Simulation summary

An O atom (bonded to 4 In at 2.07 to 2.26 Å) in amorphous In-Zn oxide (In:Zn = 5:1) (defect-free, quenched sample 3) was studied in HSE06 on r2SCAN geometries (remark: such values missed their lab check; a learned potential made the glass), where its ¹⁷O C_Q equals -1.87 MHz. Within harmonic transition-state theory on RPBE//rev-vdW-DF2, the surface reaction Si2H6* → SiH3SiH2* + H* over Ir(111) at a Me-amd coverage of 2.5 per nm² (1.61 nm² cell, Me-amd: N,N'-dimethylacetamidinate) (remark: it may split as it lands; the saddle is mainly another motion than the bond's breaking; further bonds break past the saddle; the reactant is unbound in this method, so this means little) is found to have a 200 °C forward rate constant, log10(k/s⁻¹) of 4.3, a 300 °C forward rate constant, log10(k/s⁻¹) of 5.5 and a 400 °C forward rate constant, log10(k/s⁻¹) of 6.3. Be on Ga's site next to interstitial H in zinc-blende GaSb [F-43m] (charge 0, C3v symmetry, atom: the defect's Be, with 1 H and 3 Sb as neighbours) was studied in r2SCAN, where its largest eigenvalue of the on-site force-constant matrix (all other atoms held fixed) equals 7.34 eV/Å², its self-force constant along the middle principal axis with the rest of the lattice frozen equals 7.34 eV/Å² and its minimum principal value of the onsite force-constant tensor Φii (all other atoms clamped) equals 4.53 eV/Å². Within PBEsol (partly with r2SCAN force constants) + T-matrix and Boltzmann transport, an interstitial F atom (F_i) in α-Al2O3 (charge +1, no free-carrier scattering, 1e20 defects/cm³) (remark: the same calculation in r2SCAN missed its lab check on dopants that give free carriers; the defect's scattering is probably a little low) is found to have an average phonon-defect scattering rate at 2 THz due to force-constant changes only of 2.4 ns⁻¹, an average phonon-defect scattering rate at 3 THz due to force-constant changes only of 18 ns⁻¹, an average phonon-defect scattering rate at 4 THz due to force-constant changes only of 140 ns⁻¹, an average phonon-defect scattering rate at 6 THz due to force-constant changes only of 130 ns⁻¹, an average phonon-defect scattering rate at 8 THz due to force-constant changes only of 110 ns⁻¹ and an average phonon-defect scattering rate at 12 THz due to force-constant changes only of 140 ns⁻¹. An O atom (neighbours Zn at 1.91 Å (which has 4 O), In at 2.04 Å (4 O), In at 2.11 Å (5 O); 2.33 Å from the defect) at an O vacancy (charge 0; the missing O was bonded to 2 In and 2 Zn; nearest metals Zn at 1.5 Å, In at 1.9 Å, In at 2.3 Å, Zn at 2.3 Å and Zn at 3.5 Å) in amorphous In-Ga-Zn-O (In:Ga:Zn = 3:1:1) (1 eV broadening, energy scale calibrated to ZnO's measured peak) was studied in r2SCAN with half a core hole (remark: not checked against measurements; a learned potential made the glass; it may ionize in a larger cell), where its O K-edge absorption cross section at the 1st of 3 peaks equals 1.20 Mb, its O K-edge absorption cross section at the 2nd of 3 peaks equals 0.60 Mb and its oxygen K-edge X-ray absorption cross section at peak 3 of 3 equals 0.50 Mb. Within r2SCAN-D4//ωB97X-D3(BJ), the gas-phase dissociative ionization e⁻ + PtCpMe3 → PtMe3⁺ + Cp + 2 e⁻ (remark: not checked against measurements) is found to have a thermochemical threshold Eth(0 K) of 9.51 eV. A Mg–vacancy defect pair (Mg_In–V_P) in zinc-blende InP [F-43m, no. 216] (charge 0, atom: In with 3 P at 2.60 to 2.66 Å and 1 In at 3.23 Å, 2.1 Å from the defect) was studied in r2SCAN (remark: the vacancy's electrons may be shared out unevenly), where its QTAIM atomic charge of In in the ground state equals 0.53 e and its Bader charge difference Δq of In (defective minus pristine crystal) equals -0.29 e. Within PBE0-D3(BJ)/SMD//B3LYP-D4, In-O bond breaking by OH⁻(aq) in In2O3 modeled as an InF2(H2O)-OIn(OH)2(H2O) cluster (3 further explicit waters, etchant at 1 mol/L, hydrolysis) (remark: this method missed its lab check; the metal has fewer neighbors than in many solids, so may react far more easily than its film; the metal may hold too few waters; ωB97M-V's barriers on metals are below measured ones; forms with a further bridge, which can be much lower, were left out) is found to have a largest free energy barrier at 25 °C measured from the reactants or any preceding minimum of 26.8 kJ/mol and a log10 of the Eyring rate constant per bond (s⁻¹) at 25 °C and 1 M etchant of 8.1. Within r2SCAN, an O atom (bonded to 2 In and 1 Zn; 3.04 Å from the defect) at an O vacancy (charge +2; the missing O was bonded to 2 In, 1 Ga and 1 Zn; nearest metals In at 1.9 Å, Ga at 2.0 Å, In at 2.6 Å, In at 2.9 Å and Zn at 3.2 Å) in amorphous In-Ga-Zn-O (In:Ga:Zn = 3:1:2) (remark: not checked against measurements; a learned potential made the glass; includes a lasting rearrangement of the glass; without the cell's charged background, about 0.2 eV higher per unit of positive charge; with the core hole its sign may differ) is found to have an O 1s BE shift (initial state only) vs. mean O BE of the defect-free film of -0.32 eV and an O 1s binding energy shift in the initial-state approximation, relative to the same atom without the defect of 0.05 eV. Within RPBE ΔSCF on r2SCAN+rVV10 geometries, a C atom (in C4H10N; bonded to 3 H and C; C-C 1.51 Å) of reacted Hf(NEt2)4 (split into C12H30HfN3 (on O) and C4H10N (on Mo)) on Mo(110), with half a layer of O in threefold hollows (2×1) (coverage 0.55 per nm²) (remark: not checked against measurements; other products may be lower) is found to have a core-level C 1s binding-energy shift (relative to C bonded to 3 H and C in gaseous Hf(NEt2)4, after adding the adsorbate-free surface's work function) of -0.54 eV. the protonolysis reaction GeH3NH2(g) + NH3(g) → GeH2(NH2)2(g) + H2(g) was studied in r2SCAN-D4//ωB97X-D3(BJ), where its H(products) − H(reactants) at 298 K equals -6.6 kJ/mol. Within transition-state theory with Eckart tunneling on ωB97M-V//ωB97X-D3(BJ), the gas-phase formation of MoO2BrCl and SiBr(CH3)3 from MoO2Br2 and SiCl(CH3)3 via ligand exchange (remark: not checked against measurements) is found to have a log10(k∞/cm³ molecule⁻¹ s⁻¹) at 100 °C of -30.1, a log10(k∞/cm³ molecule⁻¹ s⁻¹) at 200 °C of -27.0, a log10(k∞/cm³ molecule⁻¹ s⁻¹) at 300 °C of -25.0 and a log10(k∞/cm³ molecule⁻¹ s⁻¹) at 400 °C of -23.5. Within r2SCAN ΔSCF on HSE06 geometries, a Hf atom (bonded to 6 O at 2.03 to 2.36 Å; 3.1 Å from the defect's centre; 0.5 Å into the amorphous HfO2 from the interface) at an O vacancy with added N (charge +4; spin moment 1 μB; 0.3 Å into the amorphous In2O3 from the interface) in a stack of a-HfO2/a-In2O3 stack (remark: atoms' shifts narrowly missed their lab check; one small model of the interface; the mean of any spin-split line; includes a wider rearrangement of the stack; atoms move off their sites; the frozen core made Hf's shifts 21% too large in test molecules) is found to have a Hf 4f core-level shift with respect to the mean binding energy in the interior of a-HfO2 without the defect of 0.55 eV. Within r2SCAN-D4//ωB97X-D3(BJ), the gas-phase formation of SiH2F2 and AlH2F from SiHF3 and AlH3 via ligand exchange (remark: not checked against measurements) is found to have a H(products) − H(reactants) at 298 K of -28.0 kJ/mol. gaseous S(NEt2)2 (name: bis(diethylamido)sulfur) was studied in G0W0@ωB97X-D3(BJ)//ωB97X-D3(BJ) (remark: not checked against measurements), where its binding energy of occupied level 18, counted from the highest, with levels of like energy grouped equals 20.1 eV, its binding energy of occupied level 19, counted from the highest, with levels of like energy grouped equals 20.9 eV, its binding energy of occupied level 20, counted from the highest, with levels of like energy grouped equals 21.5 eV, its binding energy of occupied level 21, counted from the highest, with levels of like energy grouped equals 23.0 eV, its binding energy of occupied level 22, counted from the highest, with levels of like energy grouped equals 23.9 eV and its binding energy of occupied level 23, counted from the highest, with levels of like energy grouped equals 24.3 eV. A Ga atom (neighbours O at 1.80, 1.84, 1.85 and 1.89 Å; nearest metal Ga at 2.95 Å; 4.45 Å from the defect) at an O vacancy (charge +1; the missing O was bonded to 2 Ga and 1 Zn; nearest metals Ga at 1.6 Å, Zn at 1.8 Å, Ga at 3.1 Å, Zn at 3.3 Å and Ga at 3.5 Å) in amorphous Ga-Zn-O with Ga:Zn = 2:1 was studied in HSE06 on r2SCAN geometries (remark: a learned potential made the glass; this form is never the stable one in HSE06), where its integrated s spin density within the atom's PAW sphere equals 0.004 electrons, its p spin population ρp inside the atom's PAW sphere equals 0.004 electrons and its spin-up minus spin-down d occupation in the atom's PAW sphere equals 0.001 electrons. Be on Al's site next to Be on Al's site in zinc-blende AlAs [F-43m] (in its lowest form at each charge) was studied in HSEsol (remark: the pair may not be bound; not checked against measurements), where its relaxation volume in charge state -2 with the Fermi level at the valence band maximum equals -21.0 Å^3, its relaxation volume in charge state -2 with the Fermi level at the conduction band minimum equals -14.5 Å^3, its biaxial strain coefficient of the formation energy ((001) plane, tensile strain positive) in charge state -2, Fermi energy at the valence-band maximum equals 104 meV/% and its dE^f/dε under [110] uniaxial tension, charge state -2, EF = EV equals 51 meV/%. Within ωB97M-V/SMD//B3LYP-D4, the Si-O bond-breaking step in wet etching of SiO2 (modeled by the Si(OSiH3)(OH)2-OH cluster) by liquid water (3 further explicit waters, in pure water, an alternative to the lowest path found, associative path) (remark: this method missed its lab check) is found to have a largest free energy barrier at 25 °C measured from the reactants or any preceding minimum of 85.9 kJ/mol. Within PBEsol, GaN (wurtzite), Zn content 8.33% and Hf content 8.33% of cation sites ((0001) film at +2% biaxial strain, one quasi-random Ga40Zn4Hf4N48 cell) (remark: the same calculation in r2SCAN+rVV10 missed its lab check) is found to have an ε∞ (E ⊥ c) of 6.35 and an ε∞ parallel to c of 6.52. Randomly placed Co atoms on Si sites in CoSi2 [Fm-3m, no. 225] (12.1 per 100 lattice sites, or 18% of the Si sites, begun with parallel moments, atoms at rest, averaged over directions, two spin channels in parallel) was studied in LDA + Kubo-Greenwood on PBEsol geometries (remark: spin mixing could raise it), where its residual resistivity ρ0 equals 177 micro-ohm cm and its ρ_res/c (c = defect concentration) equals 15 μΩ cm per % of sites. Within RPBE//r2SCAN+rVV10, the reaction O-H* + GeCl4 + H2O → O-GeCl3* + HCl + H2O (first ligand exchange) on SiO2(101) (α-cristobalite, 4.9 single silanols/nm²) (1.63 nm² cell) (remark: not checked against measurements) is found to have a ΔE_coads, both molecules before reaction, negative if bound of -0.10 eV, a reaction energy from separated reactants to separated products of 0.42 eV, a reaction energy from separated reactants to separated products at the most favorable site found of 0.46 eV, a pre-desorption reaction energy E_rxn (vs. separated reactants) of 0.61 eV and a desorption energy of the two gas-phase products of -0.20 eV. Within HSE06 on r2SCAN geometries, an In atom (bonded to 6 O; 2.69 Å from the defect) at interstitial H (charge -1; as a hydroxyl; nearest metals Ga at 2.4 Å, Ga at 2.7 Å, In at 2.7 Å, Ga at 2.8 Å and In at 3.2 Å) in amorphous In-Ga-O with In:Ga = 1:5 (remark: such values missed their lab check, which had only other elements; a learned potential made the glass; it may ionize in a larger cell; metals trap two of the electrons, and in HSE06 such forms are almost never as stable as charge +1) is found to have a C_Q (e²qQ/h) of ¹¹⁵In of 210 MHz. Within ωB97X-D3(BJ), gaseous TeCl(NHtBu)⁻ (doublet, anion of: (tert-butylamido)chlorotellurium) is found to have a Te–Cl separation of 2.799 Å, a Te–N separation of 2.077 Å and an angle between the Te–Cl and Te–N bonds of 160 degrees. the surface reaction CH3O_ads → HCHO_ads + H_ads on RuAl(110), Al/Ru termination was studied in harmonic transition-state theory on r2SCAN+rVV10//rev-vdW-DF2 (remark: the same calculation in rev-vdW-DF2 missed its lab check on barriers; the slab's lower magnetic state isn't used), where its 200 °C forward rate constant, log10(k/s⁻¹) equals 7.7, its 300 °C forward rate constant, log10(k/s⁻¹) equals 8.5, its 400 °C forward rate constant, log10(k/s⁻¹) equals 9.1 and its log10 of the reverse rate constant in s⁻¹ at 300 °C, per site at unit coverages equals 4.4.